TiMoGe (Pmmn) / r2SCAN / worst-axis ρ_0λ: 33.5 ×10⁻¹⁶ Ω m²
Pr₃Ag₄Sn₄ (Immm) / r2SCAN / worst-axis ρ_0λ: 67.2 ×10⁻¹⁶ Ω m²
La₄Cd₂TlIn (R3̄m) / r2SCAN / worst-axis ρ_0λ: 33.5 ×10⁻¹⁶ Ω m² / degree of transport spin polarisation: 16 %
SrAgAuIn (R3m) / r2SCAN / worst-axis ρ_0λ: 21.1 ×10⁻¹⁶ Ω m²
YSn (Cmcm) / r2SCAN / worst-axis ρ_0λ: 36.1 ×10⁻¹⁶ Ω m² / degree of transport spin polarisation: -1 %
La2PtGa7 (P4mm) / r2SCAN / worst-axis ρ_0λ: 63.1 ×10⁻¹⁶ Ω m²
Ba₂CuZn₂ (C2/m) / r2SCAN / worst-axis ρ_0λ: 31.0 ×10⁻¹⁶ Ω m²
PrCd₂ (P6/mmm) / r2SCAN / worst-axis ρ_0λ: 16.5 ×10⁻¹⁶ Ω m²
Zr₆ZnN (P1̄) / r2SCAN / worst-axis ρ_0λ: 28.2 ×10⁻¹⁶ Ω m²
Sc₃Ir₅B₂ (P4/mbm) / r2SCAN / worst-axis ρ_0λ: 86.9 ×10⁻¹⁶ Ω m²
MoRhPd2 (R3m) / r2SCAN / worst-axis ρ_0λ: 15.7 ×10⁻¹⁶ Ω m²
Rh₃SnBi₂ (Cmcm) / r2SCAN / worst-axis ρ_0λ: 15.4 ×10⁻¹⁶ Ω m²
Ba₄Ag (P4/nbm) / r2SCAN / worst-axis ρ_0λ: 48.2 ×10⁻¹⁶ Ω m²
W3Fe (Cmmm) / r2SCAN / worst-axis ρ_0λ: 26.8 ×10⁻¹⁶ Ω m²
La8Ir2Pt3 (C2/m) / r2SCAN / worst-axis ρ_0λ: 31.2 ×10⁻¹⁶ Ω m²
Ca₁₀Pt₇Ge₃ (P6₃/mcm) / r2SCAN / worst-axis ρ_0λ: 125 ×10⁻¹⁶ Ω m²
Sr3Fe2PdO9 (P-3m1) / r2SCAN+U / worst-axis ρ_0λ: 50.5 ×10⁻¹⁶ Ω m² / degree of transport spin polarisation: 75 %
La₈SnSb₃Te₄ (R3̄m) / r2SCAN+rVV10 / worst-axis ρ_0λ: 26.5 ×10⁻¹⁶ Ω m²
In₃Te (Pmmn) / r2SCAN+rVV10 / worst-axis ρ_0λ: 30.7 ×10⁻¹⁶ Ω m²
Mg₆ZnIn₂ (P4₂/mnm) / r2SCAN / worst-axis ρ_0λ: 11.7 ×10⁻¹⁶ Ω m²
Ba2Mg3In5 (P-4m2) / r2SCAN / worst-axis ρ_0λ: 42.9 ×10⁻¹⁶ Ω m²
CuP₂ (Pna2₁) / r2SCAN / worst-axis ρ_0λ: 32.4 ×10⁻¹⁶ Ω m²
Li₄Hg₃Bi (I4/mmm) / r2SCAN / worst-axis ρ_0λ: 55.8 ×10⁻¹⁶ Ω m²
Y₃RhIr₂Sn₃ (P6̄2m) / r2SCAN / worst-axis ρ_0λ: 31.7 ×10⁻¹⁶ Ω m²
LaNi₂Zn (Pmmn) / r2SCAN / worst-axis ρ_0λ: 40.6 ×10⁻¹⁶ Ω m²
Y₃In₄Ge (I4/mcm) / r2SCAN / worst-axis ρ_0λ: 34.1 ×10⁻¹⁶ Ω m²
Sr₃Mg₄Au₄ (Immm) / r2SCAN / worst-axis ρ_0λ: 28.9 ×10⁻¹⁶ Ω m²
CaY5Pd6 (Immm) / r2SCAN / worst-axis ρ_0λ: 13.4 ×10⁻¹⁶ Ω m²
La₅B₂N₆ (C2/m) / r2SCAN / worst-axis ρ_0λ: 179 ×10⁻¹⁶ Ω m²
Pt₁₃Cu₃ (Amm2) / r2SCAN / worst-axis ρ_0λ: 8.63 ×10⁻¹⁶ Ω m²
SrCu₈As₄ (I4/m) / r2SCAN / worst-axis ρ_0λ: 42.0 ×10⁻¹⁶ Ω m²
LaMn₂PN (Cmcm) / r2SCAN / worst-axis ρ_0λ: 84.9 ×10⁻¹⁶ Ω m²